{"formula": "ordered Al₀.₅In₀.₅P", "sg": "Cm, monoclinic", "xc": "HSE03", "remark": "doubtful: it includes the strain energy of another functional's geometry", "formation energy referenced to the P63mc phases of InP and AlP [meV per atom]": 4.679}